Computed values

At the DFT (r2SCAN) level, the (110) surface of Mn4CuAl5 (space group P4/mmm) (5.8 Å film) shows a net spin moment of 1.39 μB per atom.
According to DFT (r2SCAN), the (100) surface of Np2Ni2In (space group P4/mbm) (3.5 Å film) (remark: not the ground state) has a net spin moment of 1.72 μB per atom.
According to DFT (PBEsol), NiPt4 (110) (space group I4/m, No. 87) (4.3 Å film) has a net spin moment of 0.00 μB per atom.
According to DFT (r2SCAN), gadolinium niobate (space group I4_1/amd, No. 141) has a net spin moment of 1.17 μB per atom.
At the DFT (LDA) level, Cu3MnN (space group Pm-3m, No. 221) shows a net spin moment of 0.76 μB per atom.
At the DFT (PBEsol) level, a (100)-cut slab of rubidium copper trifluoride (about 12 Å thick, with H for the outermost F) (remark: doubtful) shows a net spin moment of 0.06 μB per atom.
According to r2SCAN+rVV10, CoCr2B2 (101) (space group P4/mbm, No. 127) (6.5 Å film) has a net spin moment of 1.01 μB per atom.
According to hybrid DFT (HSE06), ZnMn2C (space group R-3m, No. 166) has a net spin moment of 1.34 μB per atom.
According to DFT (LDA), Ga3Co4Ge (110) (space group P4/mmm, No. 123) (10.0 Å film) has a net spin moment of 0.00 μB per atom.
According to DFT (PBEsol), VMnHf6N2 (space group Amm2, No. 38) has a net spin moment of 0.17 μB per atom.
According to hybrid DFT (HSE06), Zn4Pt5Fe (101) (space group P4/mmm, No. 123) (11.1 Å film) has a net spin moment of 0.39 μB per atom.
At the hybrid DFT (HSE06) level, the (010) surface of Fe2Pd6Au (space group Fmmm) (11.4 Å film) (remark: doubtful: the cells may be in different spin or electronic states, so their differences needn't come from the stated change) shows a net spin moment of 0.95 μB per atom.